Simulation summary

| Compound | System | Theory | Remark | ¹⁷O C_Q [MHz] |
|---|---|---|---|---|
| amorphous In-Zn oxide (In:Zn = 5:1) | O atom (bonded to 4 In at 2.07 to 2.28 Å), defect-free, quenched sample 2 | HSE06 on r2SCAN geometries | such values missed their lab check; a learned potential made the glass | 4.11 |